Simulation summary

## paratellurite (tellurium dioxide), temperature: 300, bands: hse06, carriers: holes, doping: 19
perturbation theory (r²SCAN) results
ε∞ (AMSET input): 5.0

## γ-triphosphorus pentanitride
perturbation theory (r²SCAN) results
ε∞ (AMSET input): 4.8

## tetragonal ordered Mg₀.₅Zn₀.₅O (space group I4₁/amd), temperature: 300, bands: hse06, carriers: holes, doping: 19
perturbation theory (r²SCAN) results
ε∞ (AMSET input): 3.8

## rhombohedral Ga₂Zn₃Se₆ (space group R3)
perturbation theory (r²SCAN) results
ε∞ (AMSET input): 6.5

## cuprous bromide-IV, temperature: 300, bands: hse06, carriers: holes, doping: 19
perturbation theory (r²SCAN) results
ε∞ (AMSET input): 4.7

## orthorhombic PtRb₂S₂ (space group Immm), temperature: 300, bands: hse06, carriers: holes, doping: 19
perturbation theory (r²SCAN) results
ε∞ (AMSET input): 4.9

## Mg3ZnO4 (space group I4/mmm), temperature: 300, carriers: holes, doping: 19
DFT-r2SCAN results
ε∞ (AMSET input): 3.4
static relative permittivity supplied to AMSET: 12.3
effective energy of the polar optical phonons: 78 meV
longitudinal elastic modulus (AMSET input): 330 GPa

## tetragonal Be₃ZnSe₄ (space group I-42m), temperature: 300, bands: hse06, carriers: holes, doping: 19
perturbation theory (r²SCAN) results
ε∞ (AMSET input): 5.8